Relaxed structures from a DFT study of interstitial H in ZnSe (F-43m)

They can include metastable forms and reference structures, such as a clean host or a free molecule. Learned potentials proposed many of the starting structures, and made any amorphous part.

A periodic cell (HSe108Zn108, net moment 1 μB), relaxed in HSE06:
217
Lattice="0 16.9995 0 -16.9995 0 0 0 0 16.9995" pbc="T T T"
Zn -5.662 0.005 0.004
Zn -14.165 2.836 -0.001
Zn -8.498 2.835 0
Zn -2.836 2.831 0.004
Zn -11.332 5.669 -0.001
Zn -5.666 5.668 0
Zn -14.166 8.503 0
Zn -8.5 8.501 -0.001
Zn -16.996 11.339 0.004
Zn -11.333 11.335 0
Zn -5.667 11.334 -0.001
Zn -14.17 14.165 0.004
Se -15.581 1.42 1.415
Se -9.916 1.419 1.416
Se -4.24 1.41 1.425
Se -12.748 4.253 1.416
Se -7.081 4.25 1.417
Se -1.417 4.255 1.413
Se -15.582 7.085 1.416
Se -9.916 7.085 1.416
Se -4.25 7.085 1.416
Se -12.751 9.92 1.417
Se -7.083 9.918 1.416
Se -1.415 9.915 1.413
Se -15.591 12.761 1.425
Se -9.916 12.751 1.416
Se -4.25 12.751 1.415
Se -12.746 15.584 1.413
Se -7.086 15.586 1.413
Se -1.416 15.585 1.39
Zn -14.154 0.008 2.827
Zn -8.5 0.002 2.833
Zn -16.993 2.847 2.827
Zn -11.331 2.837 2.833
Zn -5.662 2.831 2.83
Zn -14.164 5.67 2.833
Zn -8.499 5.668 2.832
Zn -2.833 5.669 2.833
Zn -11.333 8.502 2.832
Zn -5.668 8.5 2.833
Zn 0.001 8.501 2.833
Zn -14.17 11.339 2.83
Zn -8.501 11.333 2.833
Zn -2.839 11.323 2.827
Zn -11.332 14.168 2.833
Zn -5.678 14.162 2.827
Zn -0.017 14.186 2.85
Zn -2.815 16.984 2.85
Se -7.086 1.422 4.249
Se -1.416 1.445 4.25
Se -9.916 4.254 4.25
Se -4.253 4.255 4.248
Se -12.747 7.085 4.25
Se -7.084 7.085 4.25
Se -1.416 7.085 4.25
Se -15.579 9.915 4.248
Se -9.916 9.917 4.25
Se -12.746 12.748 4.248
Se -1.416 12.725 4.25
Se -15.556 15.585 4.25
Se -9.916 15.585 4.25
Se -4.275 15.585 4.25
H -1.415 15.584 4.248
Se -12.746 1.422 4.251
Se -15.579 4.255 4.251
Se -4.253 9.915 4.251
Se -7.086 12.748 4.251
Zn -2.815 14.185 5.649
Zn -0.017 16.984 5.649
Zn -11.332 0.002 5.667
Zn -5.678 0.008 5.673
Zn -14.17 2.831 5.669
Zn -8.501 2.837 5.667
Zn -2.839 2.847 5.673
Zn -11.333 5.668 5.667
Zn -5.668 5.67 5.667
Zn 0.001 5.669 5.667
Zn -14.164 8.5 5.667
Zn -8.499 8.502 5.667
Zn -2.833 8.501 5.667
Zn -16.993 11.323 5.673
Zn -11.331 11.333 5.667
Zn -5.662 11.339 5.669
Zn -14.154 14.162 5.673
Zn -8.5 14.168 5.667
Se -15.591 1.41 7.074
Se -9.916 1.419 7.084
Se -4.25 1.42 7.084
Se -12.751 4.25 7.082
Se -7.083 4.253 7.084
Se -1.415 4.255 7.086
Se -15.582 7.085 7.083
Se -9.916 7.085 7.083
Se -4.25 7.085 7.084
Se -12.748 9.918 7.084
Se -7.081 9.92 7.082
Se -1.417 9.915 7.086
Se -15.581 12.751 7.084
Se -9.916 12.751 7.084
Se -4.24 12.761 7.074
Se -12.746 15.586 7.086
Se -7.086 15.584 7.086
Se -1.416 15.585 7.109
Zn -14.17 0.005 8.496
Zn -8.501 0.002 8.502
Zn -2.839 0.008 8.511
Zn -16.996 2.831 8.496
Zn -11.333 2.835 8.5
Zn -5.667 2.836 8.501
Zn -14.166 5.668 8.5
Zn -8.5 5.669 8.5
Zn -2.833 5.67 8.502
Zn -11.332 8.501 8.5
Zn -5.666 8.503 8.5
Zn 0.001 8.5 8.502
Zn -14.165 11.334 8.501
Zn -8.498 11.335 8.5
Zn -2.836 11.339 8.496
Zn -16.993 14.162 8.511
Zn -11.331 14.168 8.502
Zn -5.662 14.165 8.496
Se -12.751 1.418 9.915
Se -7.083 1.419 9.917
Se -1.415 1.422 9.919
Se -15.583 4.25 9.915
Se -9.916 4.252 9.916
Se -4.25 4.253 9.917
Se -12.749 7.085 9.916
Se -7.083 7.086 9.916
Se -1.416 7.085 9.918
Se -15.582 9.918 9.917
Se -9.915 9.918 9.916
Se -4.249 9.92 9.915
Se -1.417 12.748 9.919
Se -12.748 12.751 9.917
Se -7.081 12.752 9.915
Se -15.579 15.586 9.919
Se -9.916 15.585 9.918
Se -4.253 15.584 9.919
Zn -11.333 0.003 11.332
Zn -5.668 0.002 11.335
Zn 0.001 0.002 11.334
Zn -14.166 2.835 11.332
Zn -8.5 2.836 11.333
Zn -2.833 2.837 11.335
Zn -11.333 5.668 11.333
Zn -5.667 5.669 11.333
Zn 0.001 5.668 11.332
Zn -14.165 8.501 11.333
Zn -8.499 8.502 11.333
Zn -2.834 8.502 11.332
Zn -11.332 11.334 11.333
Zn -5.666 11.335 11.332
Zn 0.001 11.333 11.335
Zn -14.164 14.168 11.335
Zn -8.499 14.167 11.332
Zn -2.833 14.168 11.334
Se -15.582 1.419 12.749
Se -9.916 1.419 12.749
Se -4.25 1.419 12.749
Se -12.749 4.252 12.749
Se -7.083 4.252 12.75
Se -1.416 4.254 12.749
Se -15.582 7.085 12.749
Se -9.916 7.085 12.749
Se -4.25 7.085 12.749
Se -12.749 9.918 12.75
Se -7.083 9.918 12.749
Se -1.416 9.917 12.749
Se -15.582 12.751 12.749
Se -9.916 12.751 12.749
Se -4.25 12.751 12.749
Se -12.747 15.585 12.749
Se -7.084 15.585 12.749
Se -1.416 15.585 12.749
Zn -14.164 0.002 14.164
Zn -8.499 0.003 14.167
Zn -2.833 0.002 14.165
Zn -11.332 2.836 14.166
Zn -5.666 2.835 14.167
Zn 0.001 2.837 14.164
Zn -14.165 5.669 14.166
Zn -8.499 5.668 14.166
Zn -2.834 5.668 14.167
Zn -11.333 8.502 14.166
Zn -5.667 8.501 14.166
Zn 0.001 8.502 14.167
Zn -14.166 11.335 14.167
Zn -8.5 11.334 14.166
Zn -2.833 11.333 14.164
Zn -11.333 14.167 14.167
Zn -5.668 14.168 14.164
Zn 0.001 14.168 14.165
Se -12.748 1.419 15.582
Se -7.081 1.418 15.584
Se -1.417 1.422 15.579
Se -15.582 4.253 15.582
Se -9.915 4.252 15.583
Se -4.249 4.25 15.584
Se -12.749 7.086 15.583
Se -7.083 7.085 15.583
Se -1.416 7.085 15.581
Se -15.583 9.92 15.584
Se -9.916 9.918 15.583
Se -4.25 9.918 15.582
Se -1.415 12.748 15.579
Se -12.751 12.752 15.584
Se -7.083 12.751 15.582
Se -15.579 15.584 15.579
Se -9.916 15.585 15.581
Se -4.253 15.586 15.579
Zn -16.993 0.008 16.988
Zn -11.331 0.002 16.997
Zn 0.001 5.67 16.997
Zn -2.833 8.5 16.997
Zn -8.501 14.168 16.997
Zn -2.839 14.162 16.987
